Q: What does RPBE on r²SCAN geometries give for Sn dissolved in cubic ScAl (Pm-3m) (rich limits set by the pure elements or spontaneous vacancies, ignoring other compounds) (remark: the same calculation in r2SCAN missed its lab check; may not be converged with the cell's size; this route is in doubt)?
A: The activation energy for Sc-vacancy-mediated diffusion at equilibrium under Sc-rich conditions, referenced to the most stable site is 3.97 eV and the activation energy for Sc-vacancy-mediated diffusion at equilibrium under Al-rich conditions, referenced to the most stable site is 1.37 eV.